First-principles data

Ta2W2Nb (C2/m, monoclinic) / HSE / formation energy per atom -0.04 eV/atom
SnGe8Pb3 (Pmm2), at 1.5 GPa / SevenNet-0 (machine-learned potential) (remark: doubtful: it relaxed to a cell whose proportions differ from the given one's by over 8%) / atomic volume 28.4 A^3/atom
CaCdZn2S4 (Amm2) / GGA-PBEsol / formation energy per atom -0.99 eV/atom
Cs2TeCl4Br2 (I4/mmm, tetragonal) / DFT-LDA / orientationally averaged electronic relative permittivity εr,∞ 3.564 / isotropically averaged refractive index n(λ → ∞) 1.888 / extraordinary minus ordinary refractive index 0.095
AlS (Pnnm, orthorhombic) / WC / calculated bandgap energy 1.72 eV
AgCuIn (I4mm), -3% biaxial strain in the (100) plane / WC / atomic volume 16.6 A^3/atom
RbLiCd3O4 (Cm, monoclinic) / HSE / calculated bandgap energy 2.09 eV
YInF6 (Fm-3m, cubic) / PET-MAD-S 1.6 (machine-learned potential) / incompressibility 87 GPa
FePt2Pd (P4/mmm, tetragonal) / r2SCAN+rVV10 (remark: not the ground state) / D(E) averaged from about 0.2 eV below to about 0.2 eV above EF 0.668 states/eV per atom / average vF 5.588 10⁵ m/s / spin polarization near the Fermi level -32.24 % / highest spin moment of any atom 3.352 μB
IrRhIn2 (P4/mmm) / vdW-DF3-opt1 / atomic volume 16.5 A^3/atom
ordered Cd0.5Hg0.5S (P-4m2, tetragonal), P = 8 GPa / HSE (remark: without LO-TO splitting) / highest Γ-point phonon frequency 326 cm^-1
InAs (P4/nmm) / DFT-LDA (remark: doubtful) / D(E) averaged from about 0.2 eV below to about 0.2 eV above EF 0.194 states/eV per atom / average vF 5.194 10⁵ m/s
Hf2ZrGa3Al6 (Fmmm, orthorhombic), P = 6 GPa / WC / D(E) averaged from about 0.4 eV below to about 0.4 eV above EF 0.306 states/eV per atom
ZrRu2Ge (Fm-3m, cubic), fixed TiRu2Ge cell / r²SCAN / calculated bandgap energy 0.21 eV
InAl2GaBAs5 (Cm, monoclinic) / GGA-PBEsol (remark: without LO-TO splitting) / highest Γ-point phonon frequency 587 cm^-1
Ca2SnO4 (Pbam, orthorhombic) / r²SCAN / orientationally averaged electronic relative permittivity εr,∞ 3.661 / isotropically averaged refractive index n(λ → ∞) 1.913